Computed values

crystal, case, method, remark, Δa/a₀ on relaxing the cell [%], "εb, dopant-induced strain along b with the cell relaxed [%]", out-of-plane strain normal to a and b after variable-cell relaxation [%], lattice strain Δa/a0 normalised by the number of dopant atoms per unit volume [Å³], theoretical bandgap variation arising from impurity-induced lattice strain alone [eV]
"Tl-doped β-Ga2O3 (C2/m, 1.67% of Ga sites substituted, 6.3×10²⁰ cm⁻³)", "neutral charge state, periodic dopant images, 6 O nearest neighbours, cell held at the pristine r2SCAN lattice, point symmetry m (Cs)", r2SCAN meta-GGA, "not checked against measurements; another form is close in energy, and other methods may prefer it", 0.288, 0.324, 0.155, 4.03, -0.060